Computed values

- Ra₂HfWO₆ (space group I4/mmm, #139): r2SCAN+U shear modulus 83 GPa, Young's modulus 214 GPa
- Cs2PbF6 (space group Fm-3m): r2SCAN+rVV10 net magnetic moment 0.00 μB/atom
- BaSr₂Ti₂O₇ (space group I4/mmm, #139), nonmagnetic calculation: r2SCAN volume 13.3 Å³/atom
- KNi2Sn2 (space group I4/mmm): r2SCAN formation energy -0.06 eV/atom
- calcite-type AlBO₃: PBEsol formation energy -2.79 eV/atom
- Si (space group I4/mcm): r2SCAN formation energy 0.16 eV/atom
- Ta₃Ir₂Be₇ (space group R3̄m, #166): PBE density 11.45 g/cm³, energy above competing phases 149 meV/atom, cohesive energy 5.69 eV/atom, states at Fermi level 0.54 per eV per atom
- Cs₂NaCeCl₆ (space group Fm3̄m, #225): r2SCAN largest atomic moment 0.99 μB, magnetisation 0.04 T, lead of parallel spins over the best other order 0.0 meV per magnetic atom